DFT results

Compound, Space group, Functional, Result
Ac2BiI2, R-3m, vdW-DF3-opt2, atomic volume 42.8 Å³ per atom
Cl|Si4|CH3 with 5.5×10¹² electrons per cm², -, "VASP (PBE, rigid bands)", electric-field-induced change in E_g -1 meV